DFT results

With rSCAN, we obtain for hexagonal yttrium dicarbide in P6/mmm (remark: doubtful) an average band velocity magnitude at E$_{F}$ of 6.901 10⁵ m/s.
With r2SCAN, we obtain for orthorhombic TaW intermetallic in Imma a density of electronic states g(E) within roughly 0.2 eV on either side of the Fermi level of 0.671 states/eV per atom, an average band velocity magnitude at E$_{F}$ of 5.729 10⁵ m/s, a shear modulus (VRH average) of 89.50 GPa, a VRH Young's modulus of 240.0 GPa, a Poisson's ratio from the Hill-averaged bulk and shear moduli of 0.341 and a polycrystalline longitudinal sound velocity of 4.550 km/s.